DFT results

crystal, system, theory, remark, activation barrier from reactants adsorbed at infinite separation [eV]
reaction Ru(EtCp)(dmpd)* + O* → Ru(CH3C(CH2)CC(CH2)CH3)(EtCp)* + OH* on Ru(10-11), "dmpd: 2,4-dimethylpentadienyl", r2SCAN+rVV10//rev-vdW-DF2, the same calculation in rev-vdW-DF2 missed its lab check, 1.78